Simulation summary

Compound  Symmetry  Case  Theory  Remark  Result
rock-salt yttrium antimonide  Fm-3m  -  DFT-PBE  -  average DOS within approximately ±0.2 eV of the Fermi level 0.142 states/eV per atom
lead aluminum telluride PbAl2Te4  I422  -  DFT-PBEsol  -  volume per atom 30.9 Å3/atom
Ba2ZrTiO6  P4/mmm  +3% uniaxial strain along [001], other dimensions held  DFT-PBEsol  doubtful  reciprocal of the direction-averaged inverse hole effective mass 1.451 m0
Cu2AsBr  P3m1  uniaxially strained by +3% along [11-20]  DFT-r2SCAN  -  average DOS within approximately ±0.2 eV of the Fermi level 0.309 states/eV per atom; ⟨vF⟩ 5.613 10⁵ m/s
Sc3CoB2C2  Imm2  -  PET-OMat-S (machine-learned potential)  -  volume per atom 12.0 Å3/atom
magnesium cadmium oxide MgCd4O5  R3m  -  PBE+D3(BJ)  -  E_f -1.29 eV per atom
tin germanide SnGe2  P3m1  -  DFT-PBE  -  volume per atom 28.0 Å3/atom
hafnium titanate  I-4m2  +2.4% (001) biaxial strain  HSEsol  -  theoretical min. direct gap 3.928 eV